Computed values

With PBE, we obtain for YScIn2AlN5 in Imm2, orthorhombic a mean electron effective mass of 0.21 electron masses.
With HSE06@PBE, we obtain for a sheet of Sb4SeTe5 in C2/m (2 layers) an ionization potential of 4.9 eV.
Calculations on Ge2Sb2Te5 (0 1 0) in Cm, monoclinic (9.2 Å thick) with PBE yield a surface energy of 0.2 J/m².
With PBE, we obtain for half-Heusler TiNiSi (1 1 0) (7.9 Å thick) a surface energy of 2.3 J/m².
With PBEsol, we obtain for a neutral oxygen self-interstitial in rutile-type RuO2 (24-atom supercell, O-rich conditions) a formation energy of 2.8 eV.
Calculations on Co3ZnSi5 (11-20) in P3m1, trigonal (5.7 Å thick) with PBE yield a density of states within about 0.2 eV of the Fermi level of 0.595 states/eV per atom.
With PBE, we obtain for the (10-10) surface of NiPt in R-3m (5.5 Å film) a mean distance to the nearest neighbour of 2.535 Å, a distance between the film's outermost nuclei of 4.638 Å and a shortest distance between two atoms of 2.460 Å.
Calculations on phosphorus replacing sulfur (site 6 of 7) in NbMo3S7Se in P3m1, trigonal (1-in-21 replacement) with PBE+D3(BJ) yield a lattice constant a of 3.201 Å, a lattice constant c of 24.12 Å, a mean distance from the doped site to its 3 nearest neighbours of 2.459 Å and a change in volume per atom of -0.162 %.
With PBE, we obtain for BaTa2O6 (1 0 0) in Pbam, orthorhombic (9.1 Å thick) a calculated band gap of 2.8 eV. As measured, bulk BaTa2O6 (orthorhombic) has a band gap of 4.1 eV.
Calculations on HfZrAu4 (1 0 0) in C2/m, monoclinic (8.7 Å thick) with PBEsol yield a work function of 5.3 eV.
With HSE06, we obtain for B2NP (11-20) in R3m, rhombohedral (8.7 Å thick) an ionization potential of 5.3 eV.
Calculations on W2Mo (1 1 0) in Cmme, orthorhombic (3.8 Å thick) with PBE (remark: doubtful: it includes the strain energy of another functional's geometry) yield a surface energy of 3.2 J/m².